{"compound": "rhombohedral AlTiO3", "space_group": "R3c, no. 161", "method": "PBEsol", "density of electronic states g(E) within roughly 0.2 eV on either side of the Fermi level [states/eV per atom]": 0.496, "spin polarization near EF [%]": 99.56, "shear modulus (VRH average) [GPa]": 89.61, "Hill Young's modulus EH [GPa]": 236.5, "elastic stiffness c11 [GPa]": 371.8, "elastic stiffness c12 [GPa]": 195.1}
{"compound": "K2Au3", "space_group": "Immm", "system": "(100) surface, 9.7 Å film", "method": "r²SCAN+D4", "remark": "doubtful", "density of electronic states g(E) within roughly 0.2 eV on either side of the Fermi level [states/eV per atom]": 0.164}
{"compound": "AlMoB MAB phase(001) surface", "system": "t_film = 7.7 Å", "method": "PBEsol", "density of electronic states g(E) within roughly 0.2 eV on either side of the Fermi level [states/eV per atom]": 0.502}
{"compound": "rhombohedral ordered In0.5Al0.5As0.5Sb0.5", "space_group": "R3m, no. 160", "method": "PBE", "remark": "doubtful", "density of electronic states g(E) within roughly 0.2 eV on either side of the Fermi level [states/eV per atom]": 0.035}
{"compound": "Zr3TiN2", "space_group": "Amm2", "system": "(010) surface, 11.5 Å film", "method": "PBE", "density of electronic states g(E) within roughly 0.2 eV on either side of the Fermi level [states/eV per atom]": 0.845}
{"compound": "TiNiGe2", "space_group": "Pmn21", "system": "(010) surface, 11.8 Å film", "method": "PBE", "density of electronic states g(E) within roughly 0.2 eV on either side of the Fermi level [states/eV per atom]": 0.582}
{"compound": "rhombohedral Nb2Ta2C3", "space_group": "R3m, no. 160", "method": "PBE", "density of electronic states g(E) within roughly 0.2 eV on either side of the Fermi level [states/eV per atom]": 0.328}
{"compound": "K2NiF4-type FeSr2O4(001) surface", "system": "t_film = 12.4 Å", "method": "PBE", "remark": "doubtful", "density of electronic states g(E) within roughly 0.2 eV on either side of the Fermi level [states/eV per atom]": 0.239, "spin polarization near EF [%]": -40.60}
{"compound": "hexagonal TiC(10-10) surface", "space_group": "P6_3/mmc, no. 194", "system": "t_film = 9.3 Å", "method": "PBEsol", "density of electronic states g(E) within roughly 0.2 eV on either side of the Fermi level [states/eV per atom]": 0.151}
{"compound": "WC-type TaN(11-20) surface", "system": "t_film = 4.4 Å", "method": "optB86b-vdW", "density of electronic states g(E) within roughly 0.2 eV on either side of the Fermi level [states/eV per atom]": 1.080}
{"compound": "orthorhombic ordered Ta0.5Nb0.5As0.5P0.5", "space_group": "Imm2, no. 44", "method": "RPBE", "density of electronic states g(E) within roughly 0.2 eV on either side of the Fermi level [states/eV per atom]": 0.153, "average band velocity magnitude at EF [10⁵ m/s]": 3.284}
{"compound": "CaSb2", "system": "film with its surfaces parallel to the (010) planes, thickness ≈ 9 Å, Mg substituted for the outermost Ca", "method": "PBE", "density of electronic states g(E) within roughly 0.2 eV on either side of the Fermi level [states/eV per atom]": 0.424}
{"compound": "cubic Fe(001) surface", "space_group": "Fm-3m, no. 225", "system": "t_film = 3.4 Å", "method": "PBEsol", "remark": "doubtful", "density of electronic states g(E) within roughly 0.2 eV on either side of the Fermi level [states/eV per atom]": 2.514}
{"compound": "PtSeTe", "space_group": "P3m1", "system": "(11-20) surface, 9.8 Å film", "method": "PBE", "density of electronic states g(E) within roughly 0.2 eV on either side of the Fermi level [states/eV per atom]": 0.383}
{"compound": "cubic GaLa3", "space_group": "Pm-3m, no. 221", "method": "PW91", "density of electronic states g(E) within roughly 0.2 eV on either side of the Fermi level [states/eV per atom]": 1.366, "average band velocity magnitude at EF [10⁵ m/s]": 3.051}
{"compound": "HfNbCN", "space_group": "R3m", "method": "LDA", "density of electronic states g(E) within roughly 0.2 eV on either side of the Fermi level [states/eV per atom]": 0.320, "average band velocity magnitude at EF [10⁵ m/s]": 6.976}
{"compound": "rhombohedral Ag", "space_group": "R-3m, no. 166", "method": "SCC-DFTB (tight binding)", "density of electronic states g(E) within roughly 0.2 eV on either side of the Fermi level [states/eV per atom]": 0.348, "average band velocity magnitude at EF [10⁵ m/s]": 11.07}
{"compound": "orthorhombic Ga2NbTi(110) surface", "space_group": "Pmmm, no. 47", "system": "t_film = 11.4 Å", "method": "r2SCAN", "density of electronic states g(E) within roughly 0.2 eV on either side of the Fermi level [states/eV per atom]": 0.800}
{"compound": "monoclinic NiPtGeSi(010) surface", "space_group": "P2_1/m, no. 11", "system": "t_film = 7.2 Å", "method": "r2SCAN", "density of electronic states g(E) within roughly 0.2 eV on either side of the Fermi level [states/eV per atom]": 0.525}
{"compound": "fcc Cu(311) surface", "system": "t_film = 12.8 Å", "method": "LDA", "density of electronic states g(E) within roughly 0.2 eV on either side of the Fermi level [states/eV per atom]": 0.286}
{"compound": "4H(b)-TaSe2", "system": "two-dimensional crystal, number of layers: 4", "method": "r²SCAN+D3(BJ)", "density of electronic states g(E) within roughly 0.2 eV on either side of the Fermi level [states/eV per atom]": 0.620}
{"compound": "monoclinic Ni3CuI8", "space_group": "C2/m, no. 12", "system": "two-dimensional crystal, number of layers: 2", "method": "LDA", "density of electronic states g(E) within roughly 0.2 eV on either side of the Fermi level [states/eV per atom]": 0.709, "spin polarization near EF [%]": 33.47, "maximum site-projected spin moment [μB]": 1.061}
{"compound": "orthorhombic CoReP(010) surface", "space_group": "Pnma, no. 62", "system": "t_film = 3.8 Å", "method": "PBE", "density of electronic states g(E) within roughly 0.2 eV on either side of the Fermi level [states/eV per atom]": 1.029}
{"compound": "trigonal AlNiCo(11-20) surface", "space_group": "P3m1, no. 156", "system": "t_film = 5.2 Å", "method": "PBEsol", "density of electronic states g(E) within roughly 0.2 eV on either side of the Fermi level [states/eV per atom]": 1.103, "spin polarization near EF [%]": -58.17, "maximum site-projected spin moment [μB]": 1.508}